DFT results

According to PBE, Sn2HfGeO8 in Cmm2 has a CBM effective mass of 0.26 m_e.
According to PBE, Ni2PtCoSi4 in Pm (-0.8% [100] uniaxial strain) has a distance from platinum to the furthest atom in its first coordination sphere of 2.828 angstrom and a mean strain normal to the load axis of 0.290 %.
At the EAM (force field) level, Cu4Ni2Co in Imm2 (ε = +2.25% along [010], all other strain components zero) shows a strain energy Es of 3.168 meV/atom and a uniaxial tensile stress (negative in compression) of 3.738 GPa.
According to PBE, Ge3Sn in R3m has a theoretical density of 5.184 g/cm³, a ⟨dNN⟩ of 2.548 angstrom, a cell length a of 4.237 angstrom, a lattice constant c of 20.80 angstrom and an avg. NN distance at the Sn site (4 neighbors) of 2.646 angstrom.